Simulation summary

Within r2SCAN+D3(BJ)-ATM, HfZrTaNbSn₂ in C2 is found to have a volume of 21 Å³/atom.

Fe₃Al in Fm3̄m was studied in LDA, where its density of electronic states g(E) within roughly 0.4 eV on either side of the Fermi level equals 1.186 states/eV per atom, its spin polarization near the Fermi level equals -4.06 % and its largest atomic spin magnetic moment equals 2.188 Bohr magnetons. Experimentally, it has an ordered moment of 1.46 μB (for Fe, Fe II site, average).

Within r2SCAN, Cu₂I₄BrCl in Pm is found to have an E_f of -0.4 eV/atom.

Within vdW-DF2, Hf4SSe7 in P3m1 is found to have a calculated largest energy gap near the Fermi level of 0.760 eV and a calculated energy gap between occupied and unoccupied states of 0.760 eV.

Within vdW-DF3-opt2, the (100) face of Ge₃Si₂C in I4̄m2 (7.4 Å film, hydrogen-capped) is found to have an electron affinity (EA) of 3.9 eV.

The (110) surface of MnFe3Ni2 in P4mm (6.0 Å film) was studied in PBEsol, where its work function Φ equals 4.7 eV.

The (001) surface of HfPdAu2 in Pmmn (20.0 Å film) was studied in r2SCAN+rVV10, where its work function Φ equals 4.6 eV.

The (010) face of TaW₂Mo in Imm2 (9.0 Å film) was studied in EAM (force field), where its surface energy γ equals 2.3 J m⁻².

Within AM05, the (100) face of LaNi₉In₂ in P4/mbm (4.1 Å film) is found to have a net magnetization of 0.2 μ_B/atom.

A neutral Zr-on-Hf antisite in HfZr3Bi4 in Pmmn (32-atom cell) was studied in r2SCAN, where its density of electronic states g(E) within roughly 0.4 eV on either side of the Fermi level equals 0.549 states/eV per atom.

Within optPBE-vdW, a neutral Ni antisite on the Co site (Ni_Co) (6-fold site) in inverse spinel NiCo₂O₄ in Imma (28-atom cell) (remark: doubtful) is found to have a density of electronic states g(E) within roughly 0.4 eV on either side of the Fermi level of 0.467 states/eV per atom, a spin polarization near the Fermi level of -70.61 %, a net spin magnetic moment per cell of 7 Bohr magnetons and a largest atomic spin magnetic moment of 2.359 Bohr magnetons.

The (101̄1) face of Co₂NiCu₂ in R3̄m (8.5 Å film) was studied in PBEsol, where its density of electronic states g(E) within roughly 0.2 eV on either side of the Fermi level equals 1.017 states/eV per atom, its spin polarization near the Fermi level equals -67.38 % and its largest atomic spin magnetic moment equals 1.841 Bohr magnetons.

The neutral Bi self-interstitial (Biᵢ) in CsLiTlBi in R3m (32-atom cell) was studied in vdW-DF, where its calculated largest energy gap near the Fermi level equals 0.270 eV and its calculated energy gap between occupied and unoccupied states equals 0.000 eV.

The (110) surface of TaNO in I41md (9.7 Å film) was studied in r2SCAN+rVV10, where its electron affinity (EA) equals 4.1 eV.

The (110) face of NiAu₂ in I4/mmm (10.0 Å film) was studied in r2SCAN, where its work function Φ equals 5.2 eV.

The (100) face of CaAl₄ in I4/mmm (6.4 Å film) was studied in r2SCAN, where its work function Φ equals 4.1 eV.

Within HSE06, Ti₁₁NbNi₁₂Ag₆ in Amm2 is found to have a density of electronic states g(E) within roughly 0.4 eV on either side of the Fermi level of 0.562 states/eV per atom.

The (010) face of Nb₅GaSn₂ in C2/c (10.6 Å film) was studied in rev-vdW-DF2, where its work function Φ equals 4.5 eV.

A neutral Na vacancy in Na2BaSiSe4 in I-42m (32-atom cell) was studied in r2SCAN, where its mean outward relaxation of the nearest neighbours around the defect equals -0.085 angstrom and its max. displacement of host atoms equals 1.869 angstrom.

The (100) face of Hf₃Al₂ in P4₂/mnm (15.0 Å film) was studied in r2SCAN+SOC, where its work function Φ equals 3.8 eV.

The (100) face of Cd₃SnSe₄ in I4̄2m (12.5 Å film) was studied in PBEsol, where its surface energy γ equals 0.5 J m⁻².

Hf4Zr3TiO4 in Cm was studied in PBEsol, where its density of electronic states g(E) within roughly 0.4 eV on either side of the Fermi level equals 0.354 states/eV per atom and its mixing enthalpy with respect to P2/m HfTiO and P2/m HfZrO equals 11.04 meV per atom.

Within SG4, MgCd₅La₈Ge₂ in I4/mmm is found to have a volume of 28 Å³/atom.

Within PBEsol+U, the (010) face of AuCoS₂ in P2/c (16.6 Å film) (remark: doubtful: it includes the strain energy of another functional's geometry) is found to have a surface energy γ of 0.7 J m⁻².